Calculated properties

Compound & Space group & System & Theory & Remark & Result \\
\hline
WSeS & P-3m1 & - & r2SCAN+rVV10 & - & NN W–S separation 2.41 Å; NN W–Se separation 2.52 Å \\
beta-Ga$_{2}$O$_{3}$ & - & As atom occupying a Ga lattice site (As$_\text{Ga}$), 4i site at (0.34, 0, 0.19), under the growth conditions most favorable for the defect & r2SCAN with HSE06 band edges & further charges may be stable & ΔH$_{f}$ (E$_{F}$ = E$_{VBM}$ + E$_{g}$/2) 0.21 eV \\